formula & space group & case & functional & remark & result & experimental value \\
\hline
rhombohedral HgInPTe & R3m & +3% isotropic strain within the (10-10) plane & PBEsol & without LO-TO splitting & highest-frequency Γ mode without LO–TO splitting 280 cm^-1 & - \\
orthorhombic GeK2SnTe4 & Fmm2 & - & HSE06 & - & formation energy from the elements -0.5 eV atom⁻¹ & - \\
rhombohedral Al3As3GaSb & R3m & -3.6% strain along the [1-100] axis, no transverse cell relaxation & r²SCAN & - & elastic strain energy 13.71 meV per atom; σ_uniaxial (tensile > 0) -5.124 GPa & - \\
orthorhombic AlC4HfZr2 & Pmmm & - & LDA & - & density of states within about 0.2 eV of the Fermi energy 0.396 states/eV per atom & - \\
monoclinic Cd2Pb4Se3Te3 & Cm & - & SevenNet-l3i5 (machine-learned potential) & - & formation energy from the elements -0.4 eV atom⁻¹ & - \\
orthorhombic CuLiS & Cmcm & - & r²SCAN & - & maximum zone-centre phonon frequency ω_max of the modelled cell 361.4 cm^-1 & - \\
rhombohedral Al5AsP2Sb2 & R3m & constrained to the Ga5P2AsSb2 lattice & r²SCAN & without LO-TO splitting & highest-frequency Γ mode without LO–TO splitting 448 cm^-1 & - \\
trigonal LiNbO3 & - & +2% isotropic strain within the (0001) plane & LC-ωPBE & - & calculated band-gap energy 10.5 eV & unstrained LiNbO3 (R3c): optical gap 3.78 eV (single crystal, indirect, non-reduced crystal, optical absorption) \\